ordered HgSe0.5Te0.5 (R3m, no. 160) / Stillinger-Weber (force field) / shear modulus (Hill average): 16.06 GPa / Young's modulus (Hill average): 43.19 GPa / elastic constant C11: 69.68 GPa / elastic constant C12: 35.92 GPa / elastic constant C13: 33.33 GPa / elastic constant C33: 72.72 GPa
B2 TiZn (Pm-3m, no. 221) / DFT-PBEsol / shear modulus (Hill average): 50.41 GPa / Young's modulus (Hill average): 133.5 GPa / elastic constant C11: 145.6 GPa / elastic constant C12: 116.6 GPa / elastic constant C44: 108.1 GPa / Poisson's ratio (Hill average): 0.324
ordered InP0.5As0.5 (P3m1, no. 156) / DFT (LDA) (remark: doubtful: the k-mesh, or the interpolation on it, may be too coarse) / shear modulus (Hill average): 25.36 GPa / Young's modulus (Hill average): 67.12 GPa / elastic constant C11: 100.4 GPa / elastic constant C12: 55.62 GPa / Poisson's ratio (Hill average): 0.323 / Vickers hardness (empirical estimate): 3.829 GPa
zirconium oxysulfide (P213, no. 198) / PET-OMAD-S (machine-learned potential) / shear modulus (Hill average): 51.76 GPa / Young's modulus (Hill average): 137.8 GPa / elastic constant C11: 199.1 GPa / elastic constant C12: 105.2 GPa / elastic constant C44: 55.22 GPa / Poisson's ratio (Hill average): 0.332